DFT results

LaPd₅ [P6/mmm, #191] was studied in DFT (PBEsol), where its C33 equals 243.7 GPa, its C44 equals 54.55 GPa, its Voigt-Reuss-Hill Poisson ratio ν_VRH equals 0.339, its vL (polycrystal) equals 4.633 km s⁻¹, its shear sound speed (polycrystalline) equals 2.287 km s⁻¹ and its ΘD (elastic) equals 292.0 K.
Within r2SCAN meta-GGA, Sr₂SbTaO₆ [I4/m, #87] (remark: doubtful: it includes the strain energy of another functional's geometry) is found to have a formation energy from the elements of -2.70 eV atom⁻¹.
Within DFT (PBE), KLaCrO₄ [I4mm, #107] is found to have a V/N of 13.3 Å³ per atom.
In2GaAs2Sb [Imm2] (+1.5% biaxial strain in the (001) plane) was studied in DFT (PBE), where its a-axis lattice constant equals 4.437 Å, its lattice parameter b equals 4.460 Å, its c lattice constant equals 18.33 Å, its mass density equals 5.228 g/cm3, its average nearest-neighbor distance equals 2.659 Å and its shortest center-to-vertex distance in the As coordination polyhedron equals 2.589 Å.
PtPd₂NiSi₂ [P-4m2, #115] was studied in r2SCAN meta-GGA, where its density of states N(E) averaged over approximately EF ± 0.2 eV equals 0.478 states/eV per atom.
Within r2SCAN meta-GGA, SnSi₄ [R3m, #160] (+1.5% biaxial strain parallel to (0001)) is found to have a V/N of 23.4 Å³ per atom.
Within DFT (PBEsol), Mn3Co3In2 [P-4m2] is found to have a formation energy from the elements of 0.20 eV atom⁻¹.
Within DFT-LDA, YNbO₄ (yttrium niobate) [P-4m2, #115] (pressure: 3 GPa) (remark: doubtful) is found to have an average nearest-neighbor distance of 2.065 Å and a shortest center-to-vertex distance in the O coordination polyhedron of 1.992 Å.
Within DFT (PBEsol), RbCu₄Te₃ [P4/mmm, #123] ((001) biaxial strain, ε∥ = +4.5%, ε⊥ = 0) is found to have a density of states N(E) averaged over approximately EF ± 0.2 eV of 0.372 states/eV per atom, an energy relative to the unstrained structure of 18.42 meV atom⁻¹ and a mean in-plane normal stress in the tension-positive convention of 2.557 GPa.
Al₂TaNbO₈ [Cm, #8] was studied in DFT (PBEsol), where its shortest center-to-vertex distance in the Ta coordination polyhedron equals 1.815 Å and its longest Ta bond length in the first coordination shell equals 2.258 Å.
Within HSE06 hybrid DFT, Zn₂SSe [P3m1, #156] (+1.6% biaxial strain parallel to (0001)) is found to have a calculated smallest direct gap of 2.633 eV.
Sn₃Ge₄Si₃ [Cm, #8] was studied in optB88-vdW (remark: doubtful: it includes the strain energy of another functional's geometry), where its formation energy from the elements equals 0.10 eV atom⁻¹.
K₂HgSnBr₆ [P4/mmm, #123] was studied in MACE-MPA-0 (machine-learned potential), where its formation energy from the elements equals -1.18 eV atom⁻¹.
CaSrCrBiSe₆ [F-43m, #216] was studied in WC, where its calculated energy gap equals 0.00 eV.
Within PET-OMAD-S (machine-learned potential), Ta2NbW3 [Cmmm] (remark: without LO-TO splitting) is found to have a maximum zone-center phonon frequency (no LO-TO splitting) of 209 cm^-1.
LaY [P-6m2, #187] was studied in MACE-MPA-0 (machine-learned potential), where its wavenumber of the lowest-lying optical phonon at the Brillouin zone centre (negative if imaginary) equals 56.92 cm^-1.
Within DFT (PBE), GaAlN₂ [P3m1, #156] (-2% biaxial strain parallel to (0001)) is found to have a CBM effective mass of 0.25 m₀.
willemite-II silicon nitride [I-43d, #220] (strained +3.38% in shear between [001] and [110]) was studied in DFT (PBEsol), where its average ε∞ equals 4.773 and its long-wavelength refractive index n∞ averaged over polarisation directions equals 2.185. As measured, unstrained Si3N4 (amorphous) has an electronic permittivity of 4.2 and a refractive index of 2.05.
CuCd₂GaS₄ [Cm, #8] was studied in DFT (PBE), where its average S-site bond length (4 nearest neighbors) equals 2.455 Å.
MgZnHf₂O₆ [R3, #146] was studied in DFT-LDA (remark: doubtful), where its average nearest-neighbor distance equals 2.013 Å, its c lattice constant equals 13.86 Å and its average Hf-site bond length (6 nearest neighbors) equals 2.071 Å.
Within DFT (PBEsol), Ni₃Sb [Pmmn, #59] (+2% uniaxial deformation along [001]) is found to have a calculated energy gap of 0.00 eV.
Zr₃S₄ [Cmmm, #65] (-3% biaxial strain parallel to (100)) was studied in PET-OMat-S (machine-learned potential), where its energy relative to the unstrained structure equals 19.12 meV atom⁻¹ and its mean in-plane normal stress in the tension-positive convention equals -5.417 GPa.
Within MACE-MPA-0 (machine-learned potential), TaAsO [P2₁/c, #14] is found to have a formation energy from the elements of -1.35 eV atom⁻¹.
Within r2SCAN+D3(BJ)-ATM, ZnCl2 [R-3m] (remark: doubtful) is found to have a mh* (harmonic average over directions) of 1.725 m₀.